Within r2SCAN+rVV10, a single Os adatom on the Cu(111) surface (remark: this method missed its lab check on barriers) is found to have an adatom migration barrier for hopping in the most favourable direction of 0.026 eV.

a single W adatom on Mo(110) with Ga in a quarter of its top layer was studied in RPBE (remark: not checked against measurements; the added element's arrangement is assumed), where its adatom migration barrier for hopping in the most favourable direction equals 1.522 eV and its activation energy for adatom exchange with a surface atom equals 1.035 eV.

a single Ru adatom on Ru(0001) with a quarter monolayer of Cl was studied in PBEsol (remark: not checked against measurements; the adatom is metastable, as it's lower once it enters or rearranges the surface; it may sink or react before it hops; the added element's arrangement is assumed), where its adatom migration barrier for hopping in the most favourable direction equals 0.631 eV.

an isolated Fe adatom on a 1T-SnS₂ monolayer was studied in r2SCAN+rVV10 (remark: this method missed its lab check on barriers; the search for paths was incomplete; may depend on the cell and k-mesh), where its adatom migration barrier for hopping in the most favourable direction equals 0.797 eV.